First-principles data

* wurtzite GaN (P63mc), complex of gallium-site scandium and gallium-site beryllium, Cs-symmetric defect, net charge 0: HSE06 at r²SCAN's lattice interatomic distance d_Be–N from the defect Be, averaged over 3 adjacent N atoms 1.695 Å
* 2H-AlN, aluminum-site beryllium, q = 0, C3v: DFT (r2SCAN) interatomic distance d_Be–N from the defect Be, averaged over 3 adjacent N atoms 1.725 Å, net integrated spin magnetization 1 μB